First-principles data

[DFT-HSE06] Rh2Al2Si (space group P-3m1) (remark: without LO-TO splitting): maximum zone-center phonon frequency (no LO-TO splitting) = 352 cm^-1